Task: estimate the r2SCAN's bands fitted to HSE06's (with spin-orbit coupling) result for monoclinic SrO2 (space group C2/c).
Answer: signed HSE06+SOC energy gap of the underlying bands (negative = overlap) 5.08 eV

Task: estimate the r2SCAN's bands fitted to HSE06's (with spin-orbit coupling) result for K2TlSb (space group Fm-3m) (temperature: 300, bands: hse06, doping: 19).
Answer: signed HSE06+SOC energy gap of the underlying bands (negative = overlap) 0.48 eV

Task: estimate the r2SCAN's bands fitted to HSE06's (with spin-orbit coupling) result for rhombohedral HfO2 (space group R-3) (temperature: 600, bands: hse06, doping: 21).
Answer: signed HSE06+SOC energy gap of the underlying bands (negative = overlap) 6.17 eV

Task: estimate the r2SCAN's bands fitted to HSE06's (with spin-orbit coupling) result for 2H-CuAlO2 (space group P63/mmc) (temperature: 600, bands: hse06, doping: 21).
Answer: signed HSE06+SOC energy gap of the underlying bands (negative = overlap) 3.49 eV